Computed values

α-cristobalite SiO2(101) surface with 4.9 single silanol groups per nm², O atom (in a molecule with no bond to the surface; bonded to H and S; donating an H bond to O) of intact adsorbed MeSO3H, θ = 0.61 nm⁻² by HSE06 ΔSCF on r2SCAN+rVV10 geometries (remark: its lab check passed, but had no case like this) → core-level O 1s binding energy (from the vacuum level of the adsorbate-free surface, calibrated to one measured line) 539.21 eV, core-level O 1s binding-energy shift (relative to the substrate's own line) 1.26 eV